DFT results

1. MnP-type RhSi, no spin: DFT-r2SCAN shear modulus 105 GPa, Young's modulus 270 GPa
2. orthorhombic TlRaCl₃ (thallium radium chloride) (Pnma, orthorhombic): DFT-HSE06 calculated band gap 5.09 eV
3. double perovskite ReCoSr₂O₆: DFT-PBE largest atomic moment 2.30 μB, magnetisation 0.00 T, lead of parallel spins over the best other order -56 meV per magnetic atom
4. orthorhombic RbLaC₂O₆ (Pmc2₁, orthorhombic): DFT-PBE volume 15.1 Å³ per atom